Calculated properties

HSE06 gives the point defect H(F) in a sheet of UO2F2 (substituted fraction x = 1/14) an ionization potential of 9.9 eV.

LDA predicts that a sheet of SnZrO3 (tin zirconium oxide) (R-3) (1 layer thick) has an ionization potential of 5.7 eV.

r²SCAN predicts that a (010)-oriented surface of Sr2YTaO6 (strontium yttrium tantalum oxide) (P2_1/c) (thickness t = 11.7 Å) has an ionization potential of 5.8 eV.

SCAN+rVV10 predicts that a (110)-oriented surface of LaCN2F (P2_1/m) (thickness t = 12.6 Å) has an ionization potential of 5.5 eV.

LDA predicts that a (001)-oriented surface of barite (BaSO4) (thickness t = 10.7 Å) has an ionization potential of 6.5 eV.

PBEsol+D3 gives a sheet of orthorhombic SiAs2 (Pbam) (3 layers) an ionization potential of 5.1 eV.

LDA predicts that a (11-20)-oriented surface of Al2BP2As (P3m1) (thickness t = 7.4 Å) has an ionization potential of 5.5 eV.

HSE06 predicts that Al substituting for Mo (site 3 of 3) in a sheet of W2Mo3S2Se8 (1 in 6) (remark: doubtful: the run may have ended in a false, metastable or unconverged electronic or spin state) has an ionization potential of 5.4 eV.

SG4 gives a (100)-oriented surface of SrCu2SiS4 (I-42m) (thickness t = 9.2 Å) an ionization potential of 4.8 eV.

r²SCAN predicts that a (10-10)-oriented surface of MgO (magnesium oxide) (P6_3mc) (thickness t = 11.3 Å) has an ionization potential of 5.2 eV. In the lab, MgO (Fm-3m) shows an ionisation energy of 9.1 eV (UPS).

PBEsol predicts that a (100)-oriented surface of FeAsTe (P2_1/c) (thickness t = 11.2 Å) has an ionization potential of 4.8 eV.

HSE06 predicts that a sheet of CoSb2O3Br2 (P-1) (2 ML) (remark: not the ground state) has an ionization potential of 6.8 eV.